Simulation summary

Calculations on Au1 Ga1 O2 (R-3m) with DFT (r2SCAN) (remark: without LO-TO splitting) yield a highest Γ-point phonon frequency of 679 cm-1.

Calculations on imiterite (Ag2HgS2) (P21/c) with DFT (r2SCAN) (remark: without LO-TO splitting) yield a highest Γ-point phonon frequency of 327 cm-1.

Calculations on Bi2Co2O7 (Fd-3m) with r²SCAN+U (remark: has imaginary modes; without LO-TO splitting) yield a highest Γ-point phonon frequency of 634 cm-1.

Calculations on Ba2 Fe1 O5 Y1 (P21/c) with r²SCAN+U (remark: without LO-TO splitting) yield a highest Γ-point phonon frequency of 702 cm-1.

With r²SCAN+rVV10, we obtain for SnGe3S4 (Pm) (remark: without LO-TO splitting) a highest Γ-point phonon frequency of 328 cm-1.

With DFT (r2SCAN), we obtain for Mg4 Nb2 O9 (P-3c1) (remark: without LO-TO splitting) a highest Γ-point phonon frequency of 807 cm-1.

With DFT (r2SCAN), we obtain for Ca(AsF6)F (P-1) (remark: without LO-TO splitting) a highest Γ-point phonon frequency of 757 cm-1.

With r²SCAN+U, we obtain for O3 V2 (P-1) (remark: without LO-TO splitting) a highest Γ-point phonon frequency of 690 cm-1.